Simulation summary

* F₁₂HfNi₃Rb₂ (space group R3̄m, rhombohedral): r²SCAN theoretical gap between occupied and unoccupied bands at the sampled k-points (may overestimate the band gap, reported as 0 below 0.1 eV) 2.76 eV